DFT results

## BeZnSn2As4 in I-42m, (110) surface, ending in half a plane of As over 2 Sn and, on the other side, ending in half a plane of As over BeZnAs2
r2SCAN meta-GGA results
averaged surface energy E_surf: 0.93 J/m^2
average isotropic surface stress (positive = tensile): 0.9 N/m